Simulation summary

Within DFT-r2SCAN, carbon segregated at the Rh(111)∥TiN(001) coincidence interface (1.00 nm² of interface per solute atom, surface cell ratio 16:11, relative rotation 4.3°, residual TiN strain 2.4% / -0.8%) (remark: not checked against measurements; an idealized interface, with no sites tried inside the TiN) is found to have a segregation energy at the most stable site, relative to an interstitial site in bulk Rh (negative = favorable segregation) of -0.66 eV.